{"formula": "Cs2Zn3Sn2", "sg": "I213", "xc": "HSE06", "computed minimum direct energy gap [eV]": 0.77, "computed band gap including spin-orbit coupling [eV]": 0.74, "volumetric mass density [g/cm³]": 4.15, "decomposition energy ΔE_d (compound minus competing phases) [meV atom⁻¹]": 122}
{"formula": "B5 Nb1 Sc2", "sg": "Cmcm, #63", "xc": "r2SCAN", "remark": "the magnetic order is undecided", "highest magnetic moment on any atom [μB]": 0.26, "magnetic polarization J [T]": 0.08, "magnitude of the spin polarisation of the Fermi-level density of states [%]": 31, "magnetic energy difference ΔE = E_other − E_FM (lowest-energy other order) [meV per magnetic atom]": 1}
{"formula": "AgAuSe", "sg": "Fddd", "xc": "r2SCAN+D4", "Fermi-level density of states [per eV per atom]": 0.01}
{"formula": "K2 S4 Se1", "sg": "C2/c, #15", "xc": "HSE06", "computed minimum direct energy gap [eV]": 2.09}